Simulation summary

Within r²SCAN+rVV10, the (100) surface of CuSe2 [Pnnm] (7.5 Å film) (remark: doubtful: it includes the strain energy of another functional's geometry) is found to have a surface energy of 0.7 J/m2.
Within r²SCAN+rVV10, Sn replacing Sb (SnSb) in In4P2AsSb [P1, no. 1] (substitution level 1/4) is found to have a theoretical gap between filled and empty levels of 0.000 eV.
Within DFT (PBE), a neutral vacancy on the Sn sublattice (VSn) in ordered Sn0.5Ge0.5O2 [Cmmm, no. 65] (cell size N_atoms = 24) is found to have a mean outward shift of the defect site's first shell of neighbours of 0.059 Å and a largest shift of a host atom of 0.159 Å.
The (100) facet of ferroelectric orthorhombic HfO2 (5.2 Å thick) was studied in HSE06@PBE, where its theoretical smallest direct gap equals 5.915 eV. In the lab, bulk HfO2 (phase not stated) shows a smallest direct gap of 5.9 eV.